DFT results

With HISS, we obtain for a neutral tellurium monovacancy (site 2 of 4) in a sheet of rhenium ditelluride (cell size N$_{atoms}$ = 36) (remark: doubtful) an ionisation energy of 5.00 eV.

Calculations on the Ga$_{3}$In$_{2}$N$_{3}$As$_{2}$ (010) surface (Cm) (5.4-Å-thick slab) with DFT-r2SCAN yield an ionisation energy of 5.33 eV.

With HSEsol, we obtain for the (010) surface of Na2AgCl3 (Immm) (11.1 Å film) an ionisation energy of 6.65 eV.

Calculations on the (100) surface of Ga5PAs2Sb2 (I-4m2) (8.2 Å film) with HSEsol yield an ionisation energy of 5.08 eV.

Calculations on an atomically thin sheet of Sn$_{3}$V$_{2}$S$_{10}$ (C2/m) (1 monolayer) with HSE06+D3(BJ) (remark: doubtful: the cells may be in different spin or electronic states, so their differences needn't come from the stated change) yield an ionisation energy of 6.67 eV.

With DFT-HSE06, we obtain for the Ga$_{4}$BP$_{5}$ (11$\bar{2}$0) surface (R3m) (5.6-Å-thick slab) an ionisation energy of 5.35 eV.

With DFT-HSE06, we obtain for the ordered Mg$_{0.4}$Cd$_{0.6}$Se$_{0.6}$Te$_{0.4}$ (11$\bar{2}$0) surface (R3m) (4.4-Å-thick slab) an ionisation energy of 6.33 eV.

Calculations on an atomically thin sheet of ordered InSe$_{0.75}$S$_{0.25}$ (Pm) (2-layer stack) with HSE06+D3 (remark: doubtful) yield an ionisation energy of 6.31 eV.